Computed values

1. Al4NAs2Sb (space group I-4): PBEsol c44 55.59 GPa, Hill-averaged Poisson ratio 0.287, longitudinal wave speed c_L in a polycrystal 5.865 km s⁻¹, transverse sound velocity v_t of the polycrystalline aggregate 3.203 km s⁻¹, Debye temperature Θ_D from the average sound velocity 391.2 K
2. InGaPAs (space group #160), under biaxial strain of -4.5% in the (0001) plane: HSE06 lowest zone-centre optic mode frequency (negative when imaginary) 42.83 1/cm
3. ScSbCr₂O₆ (space group #146): HISS (remark: not the ground state) maximum local spin moment 2.603 μ_B
4. CoPbF6 (space group R-3): PBEsol heat of formation -1.87 eV per atom
5. AuCd (space group #62), constrained to the AuGa lattice: r²SCAN (remark: without LO-TO splitting) highest optical phonon frequency at Γ 198 1/cm
6. zinc diphosphide (ZnP₂) (space group #98): optB88-vdW effective mass of electrons 0.26 m_0
7. In₂Te (space group #12): SOGGA V/N 28.6 A^3/atom
8. VPt2S5Se (space group P3m1): r²SCAN+D3(BJ) lowest zone-centre optic mode frequency (negative when imaginary) -58.99 1/cm
9. Ba₂Ca₂O₂SeTe (space group #156): SevenNet-0 (machine-learned potential) V/N 29.8 A^3/atom
10. PdNiGe (space group P4/nmm), +1% uniaxial strain along [001]: rMS-RPBEl electronic DOS in a window of about ±0.2 eV centered on the Fermi energy 0.176 states/eV per atom, energy relative to the unstrained structure 0.913 meV/atom, σ (uniaxial, tension positive) 1.871 GPa
11. NiZnSi (space group P42/mmc): r²SCAN electronic DOS in a window of about ±0.2 eV centered on the Fermi energy 0.465 states/eV per atom, direction-averaged Drude plasma frequency 6.647 eV, Drude ħω_p (ab-plane component) 6.976 eV, Drude plasma energy ħω_p along the c axis 5.935 eV, bulk resistivity × MFP, directional mean 8.290 10⁻¹⁶ Ω m², resistivity–mean free path product in the basal plane 8.061 10⁻¹⁶ Ω m²
12. Au₇Si (space group #225): rSCAN V/N 17.5 A^3/atom
13. ZrPt₃Si₂ (space group #191), constrained to the ZrCo₃Si₂ lattice: HSE06 lowest zone-centre optic mode frequency (negative when imaginary) -82.14 1/cm
14. Ge₆SiC (space group #156), (0001) biaxial strain, ε_∥ = +1.5%, ε_⊥ = 0: PET-OMAD-S (machine-learned potential) lowest zone-centre optic mode frequency (negative when imaginary) 48.97 1/cm
15. Ir₄Cu₃ (space group #146), under 10 GPa: HSE06 electronic DOS in a window of about ±0.2 eV centered on the Fermi energy 0.643 states/eV per atom
16. RbInBr₆ (space group #1): HSE06 V/N 44.9 A^3/atom
17. Sr₄HfPbO₈ (space group #10), sheared by +2.25% between the [001] and [010] axes: LDA energy relative to the unstrained structure 1.532 meV/atom, shear stress component 1.490 GPa
18. ZnCdSn₂P₂As₂ (space group #5), uniaxially strained by +1% along [001]: r²SCAN calculated lowest direct band-gap energy E_dir 0.491 eV
19. TiAu₄Al₃ (space group #123): PBEsol lowest zone-centre optic mode frequency (negative when imaginary) 26.29 1/cm
20. ScWN₃ (space group #40): GW (G0W0@HSE06) calculated energy band gap 2.31 eV
21. cadmium telluride (CdTe), sheared by +3.38% between the [001] and [110] axes: r²SCAN calculated energy band gap 1.07 eV [observed: unstrained CdTe (zinc blende, F-43m): band gap = 1.5 eV]
22. Ga4Pb (space group I4/m), on the lattice of Al4Pb: optB88-vdW calculated energy band gap 0.00 eV
23. NbRh₂Al₃ (space group #123): PET-MAD-S 1.6 (machine-learned potential) B_0 167 GPa
24. BeAg₂PbS₄ (space group #82): HSE06 calculated energy band gap 1.06 eV